Simulation summary

HfO2 (Pca2₁) doped with Ce at 6.25% of the cation sublattice, in-plane lattice fixed to the polar phase's (111) plane at +2% biaxial strain, most stable orientation of this phase, one Hf30Ce2O64 special quasirandom structure | r2SCAN+rVV10 | volume/cation 34.42 Å³ | mean biaxial stress (tension positive) 7.1 GPa
Hf0.5Zr0.5O2:Er (Pca2₁, 12.5% cation-site substitution, 3.12% of O sites vacant for charge balance), zero stress, single Hf14Zr14Er4O62 SQS, homogeneous polarization switching via Pbcm, O ions crossing the cation planes | r2SCAN+rVV10 (remark: 4f levels left out) | saddle-point volume per cation site 33.65 Å³ | theoretical E_gap (at the transition state) 3.7 eV